Calculations on TiMoTe₄ (P-6m2, No. 187) with rev-vdW-DF2 yield a lattice parameter a of 3.624 angstrom and a lattice constant c of 13.77 angstrom.